Simulation summary

We ran transition-state theory on HSE06-D3(BJ)//r2SCAN+rVV10 on bis(ethylcyclopentadienyl)ruthenium adsorbed on a full inhibitor layer of butanethiol (bound by BuSH + OH* → C4H9S* + H2O; 5.2 per nm²), less one molecule per cell, on a-InGaZnO4 (6.9 OH/nm²) (1.16 nm² slab cell, gas phase at 10 Pa) (remark: not checked against measurements; one patch of a glass that a learned potential made; the slab has a lower form; with estimated vibrations) and found that its log10 of the fractional coverage of physisorbed or chemisorbed intact molecules in equilibrium with the gas at 250 °C, not counting reactions is -8.1.
We ran LAK ΔSCF on r2SCAN geometries on an In atom (neighbours O at 1.98, 2.05, 2.08 and 2.10 Å; nearest metal Ga at 3.17 Å; 3.45 Å from the defect) at interstitial H (charge +1; as a hydroxyl; nearest metals In at 2.6 Å, In at 2.6 Å, Ga at 2.7 Å, In at 3.1 Å and Zn at 3.2 Å) in amorphous 10:1:1 indium-gallium-zinc oxide (remark: not checked against measurements; a learned potential made the glass; without the cell's charged background, about 0.2 eV higher per unit of positive charge) and found that its In 3d chemical shift in binding energy, referenced to the average of all In sites in the defect-free film is 0.22 eV.
We ran transition-state theory on r2SCAN+rVV10 with PBEsol's prefactor on a single Co adatom on the Pd(111) surface (remark: this method missed its lab check on barriers; the slab's magnetism may be an artefact; only a scale, as the barrier is under 3 kT) and found that its single-path hopping rate in the most favorable direction at 250 °C is 2.1e+11 s⁻¹ and its single-path hopping rate in the most favorable direction at 400 °C is 3.8e+11 s⁻¹.
When the product complex of the gas-phase reaction Si(CH3)3(NHSi(CH3)3) + HOSiH2OSiH2OH → Si(CH3)3(OSiH2OSiH2OH) + Si(CH3)3(NH2) (singlet; second reactant: a molecular model of a pair of neighbouring silanols; surface modeled: silica) is calculated with ωB97M-V//ωB97X-D3(BJ) (remark: not checked against measurements), the H − H(separated reactants) at 298 K is -102.2 kJ mol⁻¹.
We ran HSE06 on r2SCAN geometries on a single interstitial Mo atom in a-Si2N2O (+3 charge state, Fermi level at the middle of the gap, averaged over supercells using the most stable site in each) (remark: not checked against measurements; a learned potential made the glass; the guest binds to a flaw of the glass in some cells) and found that its insertion energy relative to an isolated Mo atom is 0.71 eV.
When H⁻ formation from gaseous NHCl by electron-induced ion-pair dissociation, leaving NCl⁺ is calculated with PBE0-D3(BJ)//ωB97X-D3(BJ) (remark: not checked against measurements), the 0 K thermochemical limit for the reaction is 13.64 eV.
We ran PBEsol at r2SCAN's lattice on the Ba_Hf–N_O pair in monoclinic HfO2 [P2_1/c] (charge state +3, 3-fold coordinated O site, C1 symmetry) and found that its ⟨d(N–O)⟩ over 2 O neighbors of the defect N is 1.268 Å.
We ran RPBE on rescaled r2SCAN geometries on the V_Ti–He complex in TiN [Fm-3m] (helium with 6 N in its first coordination shell) (remark: not checked against measurements) and found that its interstitial He–vacancy binding energy without zero-point correction (positive = attractive) is 3.78 eV and its Eb(He–vacancy) for interstitial He (positive = bound, incl. r²SCAN ZPE) is 3.82 eV.
We ran r²SCAN on a Ga vacancy near the interface of Al2O3 on GaN(0001) (6.1 Å into the GaN from interface 1 (Ga-face (0001) GaN against Al2O3), site bonded to 4 N) (remark: one site in one model; not converged with the cell's size; the same calculation in HSE06 missed its lab check) and found that its effective U for charge state -2 is 0.31 eV.
We ran HSE on V_Sn in rutile SnO2 (charge -1, spin 1/2, about C1 symmetry, nucleus: Sn with 6 O at 1.95 to 2.10 Å, 4.43 Å from the atom with the most spin) (remark: the state is in doubt) and found that its Voronoi spin population of the atom is 0.000 electrons.
We ran r²SCAN on monoclinic P21/c Hf0.5Zr0.5O2 with 3.12% cation-site Mg doping and 1.56% of O sites vacant for charge compensation (zero pressure, one Zr16Hf15MgO63 SQS) and found that its εr^S (static, mean) is 18.6, its smallest principal static relative permittivity, strain-clamped is 15.5, its intermediate principal clamped static permittivity ε^S is 19.4 and its highest principal static relative permittivity at constant strain is 20.8.
When dissociation of adsorbed CHC into C2* and H* on Si-terminated Mo5Si3(110) is calculated with RPBE//rev-vdW-DF2 (remark: not checked against measurements), the surface reaction energy ΔE, each adsorbate in its own cell is 0.93 eV.
We ran HSE06 on r2SCAN geometries on an O atom (bonded to 3 In and 1 Ga; 3.12 Å from the defect) at an O vacancy holding one H (charge +1; as H on metal; the missing O was bonded to 2 In and 1 Ga; nearest metals Ga at 1.9 Å, In at 2.0 Å, In at 2.1 Å, Ga at 3.4 Å and In at 3.6 Å) in In-Ga-O in the amorphous phase (In:Ga at. ratio 2:1) (remark: such values missed their lab check; a learned potential made the glass) and found that its electric quadrupole coupling constant C_Q of the O-17 nucleus is -1.25 MHz.
We ran r2SCAN+rVV10//rev-vdW-DF2 on Al(C2H5)3 adsorbed on the Al/Sc-terminated Al3Sc(111) surface (remark: the same calculation in rev-vdW-DF2 missed its lab check) and found that its adsorption energy E_ads (negative = bound) is -1.47 eV and its formation energy relative to Al(s), CH4(g) and H2(g) is 3.41 eV.
When the reaction SiF2CH3* → CH3* + SiF2* on Si-terminated MnP-type RhSi(011) (axes b < a < c) is calculated with RPBE//rev-vdW-DF2 (remark: not checked against measurements), the surface reaction energy ΔE, each adsorbate in its own cell is -0.52 eV.
We ran PBE0-D3(BJ)//ωB97X-D3(BJ) on gaseous Ni(MeCp)2 (name: bis(methylcyclopentadienyl)nickel) (remark: the singlet is spin-contaminated, so the true gap is probably about twice this) and found that its singlet–triplet electronic energy gap (ES − ET) is 0.41 eV.
When a C atom (bonded to 3 H and Si; one of 3 alike) of intact adsorbed SiMe3(OMe) on O-covered Ir(111) (0.25 ML, fcc sites, 2×2) (surface coverage 0.98 nm⁻²) is calculated with r2SCAN ΔSCF on r2SCAN+rVV10 geometries (remark: not checked against measurements; a bond of the surface opens), the initial-state part of the C 1s shift (relative to C bonded to 3 H and Si in gaseous SiMe3(OMe), after adding the adsorbate-free surface's work function) is 1.40 eV.
We ran r²SCAN on interstitial hydrogen close to the interface between Al2SiO5 and GaN(0001) (5.1 Å into the GaN from interface 2, the N face, (000-1), of GaN against Al2SiO5, bonded to 1 Ga + 1 N at charge +1, bonded to 3 Ga at charge -1) (remark: one site in one model; the same calculation in HSE06 missed its lab check) and found that its effective U for charge state 0 is -1.59 eV.
We ran DD-RSH-CAM on Ti_Zr in ZrHfO4 [P2_1] (atomically ordered alloy) (remark: this method missed its lab check) and found that its lowest stable charge state is -2 e.
When the gas-phase reaction Ru(dmbd)(CO)2 + cyclo[NHSiH2NHSiH2] → RuH(cyclo[NSiH2NHSiH2])(dmbd)(CO)2 (second reactant: a molecular model of a silazane ring of two Si; surface modeled: silicon nitride; dmbd: 2,3-dimethylbutadiene) is calculated with PW6B95-D3(BJ)//ωB97X-D3(BJ) (remark: not checked against measurements; a structure keeps a stray imaginary mode; part of the path wasn't followed, so the barrier may be higher), the H(TS) − H(separated reactants) at 298 K on the singlet (S = 0) surface is 68.2 kJ mol⁻¹.
When NbH3Cp2 adsorbed on Si-terminated NbSi2(10-12) precovered with 4.9 I per nm² (slab area 2.05 × 10⁻¹⁴ cm² per cell) is calculated with r2SCAN+rVV10//rev-vdW-DF2 (remark: the same calculation in rev-vdW-DF2 missed its lab check on clean surfaces; the surface itself rearranges), the adsorption energy E_ads (negative = bound) is -1.19 eV and the change in adsorption energy relative to the clean surface (positive = weaker binding) is 0.45 eV.
When Sb_B in Al7BN8 [Cm] (atomically ordered alloy) is calculated with HSE (remark: this charge state isn't settled), the dNN(Sb–N) at q = -4 is 2.12 Å and the off-center displacement of Sb (charge state -4) is 0.12 Å.
We ran r2SCAN-D4//ωB97X-D3(BJ) on the gas-phase dissociative electron attachment e⁻ + B(SiMe3)Cl2 → B(SiMe3)Cl + Cl⁻ (remark: not checked against measurements) and found that its 0 K thermochemical limit for the reaction is 1.42 eV.
When Hf0.5Zr0.5O2 in the polar orthorhombic Pca2_1 structure with Al replacing 12.5% and Si replacing 6.25% of the cations, charge-balanced by vacancies on 3.12% of the O sites (mechanically free, single Hf13Zr13Al4Si2O62 SQS, monodomain, long axis as 1, polarization as 3, sign of P taken from the fluorite reference) is calculated with r²SCAN (remark: not checked against measurements; the polar phase is strongly distorted), the C11 is 229 GPa, the C22 is 323 GPa, the C33 is 344 GPa, the C23 is 123 GPa, the C13 is 76 GPa and the C12 is 94 GPa.